PBEsol gives trigonal SnRbCsF$_{6}$ (P3m1) an electron band mass of 0.66 m₀. TPSS predicts that orthorhombic GaB$_{2}$N$_{3}$ (Cmcm) has an electron band mass of 0.52 m₀.